TPSS gives Hf2TiN3 in P-3m1 (remark: doubtful: it includes the strain energy of another functional's geometry) a formation energy of -1.82 eV per atom.

MS2 gives Co2NiSi6 in P-3m1 (remark: doubtful: it includes the strain energy of another functional's geometry) a formation energy of -0.27 eV per atom.

r²SCAN gives AuAgGa4 in Pmn2_1, orthorhombic (remark: doubtful: it includes the strain energy of another functional's geometry) a formation energy of 0.01 eV per atom.

GGA-PBEsol predicts that Hf4InAlC2 in P-6m2, hexagonal has a formation energy of -0.77 eV per atom.

r²SCAN gives AuZn3SbO6 in R-3c (remark: doubtful: it includes the strain energy of another functional's geometry) a formation energy of -1.14 eV per atom.

GGA-PBEsol gives Pb2ZrNbO6 in P4/mmm, tetragonal a formation energy of -2.30 eV per atom.

WC predicts that PtCoSi2 in Pmn21 has a formation energy of -0.64 eV per atom.

GGA-PBE gives In2Ga2Al3Sb7 in I-4m2, tetragonal a formation energy of -0.16 eV per atom.